Simulation summary

Task: estimate the HSE06 on r²SCAN+rVV10 geometries result for a free-standing (001) slab of polar orthorhombic (Pca21) HfO<sub>2</sub> with 6 cation layers (polar c axis, 26 Å² surface cell with 3 H<sub>2</sub>O adsorbed per face and 1 H⁺ moved from the P+ face to the P− face) (remark: this method missed its lab check; some molecules are loosely bound and turn easily; sensitive to the arrangement of H; the k-mesh can miss a band edge).
Answer: ionization energy (IE) from the bulk VBM at the face with positive polarization charge 7.20 eV and bulk-referenced ionization potential of the negatively polarized surface 5.96 eV

Q: What does one-shot HSE06 on r²SCAN+rVV10 orbitals and geometries give for a freestanding ZrO<sub>2</sub> membrane with (100) faces and 16 cation layers, derived from the tetragonal P42/nmc polymorph (Miller indices referred to a 3.6 × 3.6 × 5.2 Å cell, clean surface) (remark: not checked against measurements; the k-mesh can miss a band edge)?
A: The mean ionization potential (IP) of the top and bottom surfaces is 6.63 eV, the depth of the conduction band minimum below the vacuum level, averaged over both faces is 1.50 eV and the computed E<sub>gap</sub> (counting any surface states) is 5.13 eV.

Task: estimate the HSE06 on r²SCAN+rVV10 geometries result for a free-standing (001) slab of monoclinic (P21/c) Hf<sub>0.5</sub>Zr<sub>0.5</sub>O<sub>2</sub> with 4 cation layers (hafnium planes alternating with zirconium planes, each surface having 2 oxygen atom(s) per 27 Å² cell replaced with 2 fluorine atoms apiece) (remark: this method missed its lab check; the k-mesh can miss a band edge).
Answer: ionisation potential from the bulk valence band maximum at the higher-vacuum-level face 10.32 eV and bulk-based ionization potential (IP) of the surface with lower E<sub>vac</sub> 10.29 eV

Q: What does one-shot HSE06 on r²SCAN+rVV10 orbitals and geometries give for a free-standing (-111) slab of monoclinic (P21/c) HfO<sub>2</sub> with 6 cation layers (bare, doped with 1 Ta for Hf and 1 N for O per 44 Å² cell, dopants in the outermost cation layer) (remark: not checked against measurements; the k-mesh can miss a band edge)?
A: The ionisation potential of the dopant-side surface is 7.32 eV, the ionization potential on the side away from the dopants is 7.60 eV, the EA (surface nearest the dopants) is 2.14 eV, the far-side electron affinity is 2.42 eV and the computed E<sub>gap</sub> (counting any surface states) is 5.18 eV.

Task: estimate the r²SCAN+rVV10 result for a free-standing (111) film of 6 cation layers cut from cubic (fluorite, Fm-3m) CeO2 (bare) (remark: the same calculation in HSE06 missed its lab check; the k-mesh can miss a band edge).
Answer: mean bulk-based ionization potential (IP) of the top and bottom surfaces 6.67 eV

Q: What does r²SCAN+rVV10 give for a free-standing (01-11) film of 3 cation layers cut from hexagonal (P-3m1) La2O3 (indexed on a 3.9 × 3.9 × 6.1 Å cell, bare) (remark: the same calculation in HSE06 missed its lab check; the k-mesh can miss a band edge)?
A: The mean bulk-based ionization potential (IP) of the top and bottom surfaces is 5.01 eV.

Q: What does r²SCAN+rVV10 give for an isolated slab of 6 cation layers cleaved from bulk rutile TiO<sub>2</sub> (P42/mnm) along the (100) plane (uncapped, lattice free to relax in plane, pre-relaxation areas) (remark: the same calculation in HSE06 missed its lab check; the k-mesh can miss a band edge)?
A: The mean bulk-based ionization potential (IP) of the top and bottom surfaces is 7.74 eV.

Task: estimate the one-shot HSE06 on r²SCAN+rVV10 orbitals and geometries result for free-standing α-Al<sub>2</sub>O<sub>3</sub> in the corundum structure (R-3c, (01-12) slab, thickness = 8 cation layers) (1 adsorbed NH<sub>3</sub> per face per 24 Å² surface unit cell, indices based on a 4.8 × 4.8 × 13.0 Å unit cell) (remark: not checked against measurements; sensitive to the arrangement of H; the k-mesh can miss a band edge).
Answer: mean ionization potential (IP) of the top and bottom surfaces 5.13 eV

Q: What does one-shot HSE06 on r²SCAN+rVV10 orbitals and geometries give for a free-standing (110) film of 5 cation layers cut from zinc blende (F-43m) ZnO (Miller indices referred to a 4.5 × 4.5 × 4.5 Å cell, clean surface) (remark: this method missed its lab check; the k-mesh can miss a band edge)?
A: The mean bulk-based ionization potential (IP) of the top and bottom surfaces is 7.33 eV.